First-principles data

SevenNet-0 (machine-learned potential) gives Ba2ZnCd [No. 225] (remark: without LO-TO splitting) a top zone-centre optical mode of 61 cm-1.
DFT-HSE06 gives TaPt3 [P4/mmm] a minimum optical phonon frequency ω_min at the Γ point (imaginary modes negative) of 78.36 cm-1.
DFT-PBEsol predicts that SrPdCu2 [No. 166] (remark: doubtful) has a N(E) within ~0.2 eV of EF of 0.377 states/eV per atom.
DFT-HSE06 gives La2Al2Se3S [Pm] (remark: doubtful: it includes the strain energy of another functional's geometry) a ΔH_mix relative to LaAlSe2 (P21/m) and LaAlS2 (P21/m) of 12.88 meV/atom.